First-principles data

1. iridium gallium germanide (Ir2GaGe) [Pmn21], gap: HSE06: PBEsol, with independent particles absorber thickness for OD = 3 at λ = 193 nm 47 nm, film n at 193 nm 2.17, extinction coefficient k of the film at 193 nm 2.21
2. MnCoSn [Cmcm], gap: HSE06: r2SCAN, with independent particles absorber thickness for OD = 3 at λ = 193 nm 47 nm, film n at 193 nm 1.58, extinction coefficient k of the film at 193 nm 2.27